Calculated properties

DFT (r2SCAN) run on La2CoRuSi2 [P-4m2, #115] finished: ħω_p (intraband, unscreened) = 2.48 eV, minimum Drude plasma frequency over polarization directions = 2.42 eV, lowest volume plasmon energy E_p = 14.71 eV, solar absorptivity of the opaque material = 49 %, visible transmittance T_vis at a film thickness of 10 nm = 26 %, hyperbolic window width = 0.00 eV
DFT (r2SCAN) run on Mg3ZnIn3 [Cmmm, #65] finished: ħω_p (intraband, unscreened) = 6.61 eV, minimum Drude plasma frequency over polarization directions = 5.98 eV, lowest volume plasmon energy E_p = 11.44 eV, −ε′/ε″ (633 nm) = 1.5, solar absorptivity of the opaque material = 16 %, visible transmittance T_vis at a film thickness of 10 nm = 21 %